Q: What does r²SCAN+U+rVV10 give for Tl₃Fe₂Br₂Cl₇ (C2/m)?
A: The net magnetic moment μ is 0.00 μB/atom.

Q: What does r²SCANh give for InAlP₂ (Pmn2₁)?
A: The net magnetic moment μ is 0.00 μB/atom.